According to r2SCAN+rVV10, an O atom (in C3H9O4Si; bonded to 2 O) of the adsorbed product of the step O-SiHMe(OEt)* + O3 → O-SiH(OEt)(OOOMe)* (earlier: SiHMe(OEt)2 binds at O-H and loses OEt as EtOH) on α-cristobalite SiO$_{2}$(101) with 4.9 Q³ silanols/nm² (adsorbate coverage of 0.61 per nm²) (remark: the product may have lower forms) has a lower end of the O–O bond-length range of 1.40 Å, an O-O bond length (max) of 1.49 Å and a height h above the top non-H atom of the adsorbate-free slab of 2.1 Å.